H-covered Ge(001)-2×1, neutral Bi atom on Ge's site, 1.28 nm² cell | r2SCAN+rVV10 (remark: includes a rearrangement of the surface) | average distance from the bismuth atom in the uppermost atomic layer to the host atoms bonded to it 2.73 angstrom
InP(110) clean surface, neutral Bi atom on P's site, in-plane supercell area 1.47 nm² | r2SCAN+rVV10 | average distance from the bismuth atom in the uppermost atomic layer to the host atoms bonded to it 2.87 angstrom | average Bi–host bond length for Bi in the second atomic layer 2.82 angstrom | mean Bi–host bond length d_avg at a site in the third atomic layer 2.82 angstrom | average bond length between Bi and its host neighbors in the fourth atomic layer 2.79 angstrom | d_avg of the Bi–host bonds with Bi in atomic layer 6 2.79 angstrom